Calculated properties

A substitutional antimony impurity at the sulfur site (site 4 of 4) in V2TaMoS8 (space group P-6m2) (1 of 24 replaced) was studied in rVV10, where its a-axis lattice constant equals 3.236 Å, its c lattice constant equals 24.75 Å, its mean dopant–neighbour distance over the 3 closest atoms equals 3.081 Å and its volumetric strain based on volume per atom equals 0.204 %.
Within HISS, the (10-11) surface plane of Ni2Se3 (space group R-3c) (5.0 Å thick layer) (remark: doubtful: it includes the strain energy of another functional's geometry) is found to have a surface energy γ of 0.5 J/m2.
Within r²SCAN+D3(BJ)-ATM, the (11-20) surface plane of BaZrNb2O8 (space group P-3m1) (8.8 Å thick layer) is found to have an E_vac − E_F of 5.2 eV.
Sn3BiTe4 (space group R-3m) was studied in PBEsol, where its volume equals 31 Å^3/atom.